Crystal & Symmetry & Functional & Bulk modulus [GPa] \\
\hline
Cd$_{4}$HgSTe$_{4}$ & #160 & DFT (PBEsol) & 44 \\
Ti$_{2}$RhC & #166 & DFT (PBEsol) & 211 \\
La4Y4Bi3Sb & I4mm & DFT (r2SCAN) & 56 \\
Mn$_{7}$P$_{4}$ & #187 & PET-OMat-S (machine-learned potential) & 156 \\